DFT results

When Sr2Ru3PdAs4 (C222) is calculated with DFT-r2SCAN, the magnetic moment is 0.00 μB per atom.